Simulation summary

* ordered In0.5Ga0.5As (I-42m), neutral As antisite on the Ga site (As_Ga) (site 1 of 2), 32-atom cell, from the pure elements: r2SCAN-L (remark: doubtful: it includes the strain energy of another functional's geometry) E_f 2.2 eV
* MgAu8Ga2 (P-1), neutral Ga vacancy, 33-atom cell, from the pure elements: r2SCAN+SOC (remark: doubtful: it includes the strain energy of another functional's geometry) E_f 0.5 eV
* YFe4Ni8 (C2/m), neutral O interstitial, 26-atom cell, from the pure elements: N12 (remark: doubtful: it includes the strain energy of another functional's geometry) E_f -1.3 eV
* La2Ir4CuGa3 (P-4m2), neutral vacant Ir site (Va_Ir) (site 2 of 3), 30-atom cell, from the pure elements: AM05 (remark: doubtful: it includes the strain energy of another functional's geometry) E_f 1.4 eV
* NbMo2Si6 (C222), neutral vacant Si site (Va_Si) (next to 4 Mo, 1 Nb and 5 Si), 36-atom cell, from the pure elements: r2SCAN+D3(BJ) E_f 2.1 eV
* La6GeBi2Te3 (C2/m), neutral native La interstitial (La_i), 36-atom cell, from the pure elements: GGA-PBEsol E_f 2.7 eV
* Ga2AlNAs2 (Cm), neutral vacant As site (Va_As) (next to 1 Al and 3 Ga), 36-atom cell, from the pure elements: HSE06 (remark: doubtful: it includes the strain energy of another functional's geometry) E_f 3.2 eV
* Sc2IrCo (Fm-3m), neutral vacant Sc site (Va_Sc), 32-atom cell, from the pure elements: PET-OMat-S (machine-learned potential) E_f 3.9 eV
* GaAl4Se7 (Pmn21), neutral Al-on-Se antisite (site 1 of 4), 24-atom cell, from the pure elements: GGA-PBEsol E_f 1.5 eV
* La2Rh4AlGe3 (P-4m2), neutral vacant Rh site (Va_Rh) (site 3 of 3), 30-atom cell, from the pure elements: PET-OMat-S (machine-learned potential) E_f 1.5 eV
* Ti2Pd9Ge (P4/mmm), neutral vacant Ge site (Va_Ge), 48-atom cell, from the pure elements: LDA (remark: doubtful: it includes the strain energy of another functional's geometry) E_f 2.6 eV
* Y8S7 (I4/mmm), neutral vacant Y site (Va_Y) (site 3 of 3), 30-atom cell, S-rich: SevenNet-l3i5 (machine-learned potential) E_f -1.8 eV